First-principles data

A surface Ru atom (bonded to 9 Ru, and to Cl of the adsorbate; 1.2 Å below the adsorbate-free surface's top heavy atom) beside intact adsorbed BCl3 on O-precovered Ru(0001) (0.25 ML, hcp sites, 2×2) (areal coverage of 0.99 per square nanometer) was studied in r2SCAN+rVV10 (remark: at best metastable, as a reacted form is lower), where its min. Ru-Ru bond distance equals 2.58 Å, its longest Ru–Ru bond equals 2.72 Å and its Ru–Cl bond length to the adsorbate equals 2.52 Å.
Within PW6B95-D3(BJ)//ωB97X-D3(BJ), the gas-phase abstraction MoF6 + CH3 → MoF5 + CH3F (remark: the same calculation in ωB97M-V missed its lab check on activation energies) is found to have an enthalpy of the doublet transition state relative to the separated reactants at 298 K of -4.7 kJ mol⁻¹.
A metal with a share of the trapped electrons at interstitial H (charge -1; with two electrons trapped on metals) in a-InGaZnO4 cooled at a rate of 3 × 10¹² K/s was studied in r2SCAN ΔSCF (remark: not checked against measurements; a learned potential made the glass; without the cell's charged background, about 0.2 eV higher per unit of positive charge; some sites may ionize in a larger cell; some sites aren't minima in HSE06; most sites include a lasting rearrangement of the glass; most sites are probably less stable than at charge +1), where its mean In 3d core-level binding-energy shift over 28 In sites (relative to the In mean in the defect-free film) equals -0.47 eV, its ΔEB(In 3d) relative to the In average in the defect-free film (minimum of 28 In sites) equals -1.22 eV, its In 3d core-level binding energy shift relative to the In average in the defect-free film (maximum over 28 sites where the atom is In) equals -0.05 eV, its ΔEB(In 3d) relative to the In average in the defect-free film (mean of the 6 sites coordinated to 3 O) equals -0.50 eV, its ΔEB(In 3d) relative to the In average in the defect-free film (mean of the 16 sites coordinated to 4 O) equals -0.42 eV and its ΔEB(In 3d) relative to the In average in the defect-free film (mean of the 6 sites coordinated to 5 O) equals -0.57 eV.
The reaction Si-H + H2O → Si-OH + H2 of one molecule with one Si-H bond in hydrogenated amorphous silicon, with 10% H (modelled as H12Si108) (at one 1.5 Å bond picked as typical, with the attacked Si bonded to 2 H and 2 Si, and the leaving H to 1 Si) was studied in transition-state theory on r2SCAN+rVV10 (remark: not checked against measurements; a learned potential made the glass; no tunnelling or back reaction), where its log10(A/s⁻¹) at 25 °C (ZPE term included in A) equals 14.4, its base-10 logarithm of the unimolecular rate constant in s⁻¹ for reaction of the pre-reactive complex at 400 °C equals 3.2, its log10(A/s⁻¹) at 400 °C (ZPE term included in A) equals 13.0, its base-10 logarithm of the unimolecular rate constant in s⁻¹ for reaction of the pre-reactive complex at 900 °C equals 6.9 and its log10(A/s⁻¹) at 900 °C (ZPE term included in A) equals 12.6.
Within DD-PBE0 on HSE06 geometries, N-site Si (Si_N) in alpha-GaN (charge 0, spin 1/2, about C1 symmetry, nucleus: Ga with 4 N at 1.93 to 1.95 Å, 4.99 Å from the atom with the most spin) is found to have a ⁶⁹Ga nuclear quadrupole coupling eQV_zz/h of -6.94 MHz and a Voronoi spin population of the atom of 0.007 electrons.
Within ωB97M-V//PBE0-D3(BJ), the gas-phase reaction Rh(EtCp)(chd) → Rh(cyclo[CH2CHCHCHCHCH]) + cyclo[C(CH2CH3)CHCH2CHCH] (chd: 1,3-cyclohexadiene) (remark: this method missed its lab check on main-group barriers; the saddle lies below the separated products; a bond opens before this saddle, over an unknown barrier) is found to have a ΔH‡(298 K), single step of 315.2 kJ mol⁻¹.
the gas-phase reaction Ru(hfac)2 → Ru(hfac) + hfac (hfac: hexafluoroacetylacetonato) was studied in PBE0-D3(BJ) (remark: not checked against measurements; a ground state's spin is unsure), where its bond dissociation enthalpy at 298 K equals 450.3 kJ mol⁻¹ and its entropy change of the reaction at 298 K and 1 bar equals 228 J/(mol K).
a free-standing (111) film of 5 cation layers cut from non-polar orthorhombic (Pbcn) ZrO2 (indexed on a 5.0 × 5.6 × 5.2 Å cell, with 2 H2O taken up on each face per 48 Å² cell) was studied in r2SCAN+rVV10 (remark: not checked against measurements; the Pbcn crystal isn't quite a minimum; it may have no barrier to the lower form; sensitive to the arrangement of H; only metastable; the k-mesh can miss a band edge), where its ionization energy averaged over both surfaces equals 7.53 eV, its average electron affinity (EA) of the top and bottom surfaces equals 2.64 eV and its calculated electronic band gap (counting any surface states) equals 4.89 eV.
The Si–vacancy complex (Si_N–v_N) in beta-Si3N4 (charge -3, spin 1/2, on the N site with 3 Si at a mean 1.74 Å and the N site with 3 Si at a mean 1.74 Å, about C1 symmetry, nucleus: Si with 3 N at 1.75 to 1.80 Å and 1 Si at 2.18 Å, 5.21 Å from the atom with the most spin) was studied in r2SCAN on HSE06 geometries, where its Voronoi spin population of the atom equals 0.015 electrons.
Within PBE0-D3(BJ)/SMD//B3LYP-D4, the aqueous cleavage of the Ge-O bond of Ge(OH)3-OSi(OH)3 (a cluster model of SiGe's oxide) by HCl (3 further explicit waters, etchant at 1 mol/L, its parts already together, associative path) (remark: this method missed its lab check) is found to have a relative Gibbs energy of the pre-reactive complex (25 °C, separated reactants as zero) of -2.3 kJ mol⁻¹, a ΔG‡(TS1) vs. separated reactants (Ge–Cl formation, 25 °C) of 13.3 kJ mol⁻¹, a free energy of intermediate 1 (adduct) at 25 °C with respect to the separated reactants of 10.2 kJ mol⁻¹, a ΔG of TS2 vs. separated reactants (H transfer, 25 °C) of 18.0 kJ mol⁻¹, a Gibbs energy ΔG of the 2nd intermediate (addition complex) relative to the infinitely separated reactants at 25 °C of 19.3 kJ mol⁻¹ and a ΔG‡ for Ge-O bond cleavage via TS3 measured from the separated reactants at 25 °C of 27.7 kJ mol⁻¹.
Within r²SCAN, interstitial F in C (Fd-3m) (in the lowest form on its migration path) (remark: depends on the cell's size; a rival form or path lies close; this method missed its lab check) is found to have a relaxation volume in charge state -1 with the Fermi level at the valence band maximum of 13.2 Å^3 and a relaxation volume for q = -1, EF at the CBM of 12.4 Å^3.
The reaction O-H* + Ru(acac)2(CO)2 → O-Ru(acac)(CO)2* + Hacac (Ru(acac)2(CO)2 = bis(acetylacetonato)dicarbonylruthenium) at a full inhibitor layer of (dimethylamino)trimethylsilane (bound by SiMe3(NMe2) + H* → SiC3H9* + C2H7N; 2.8 per nm²) on amorphous SiO2 with 4.1 OH per nm² (1.45 nm² cell, gas at 10 Pa) was studied in transition-state theory on r2SCAN+rVV10 (remark: not checked against measurements; from a constrained structure, not a true saddle; one patch of a glass that a learned potential made; the final products' energy is unknown; the slab has a lower form; with estimated vibrations), where its log10 of net reaction events per site per second at 150 °C, disregarding competing reactions equals -41.3, its log10 of net reaction events per site per second at 250 °C, disregarding competing reactions equals -34.2 and its log10 of net reaction events per site per second at 350 °C, disregarding competing reactions equals -29.4.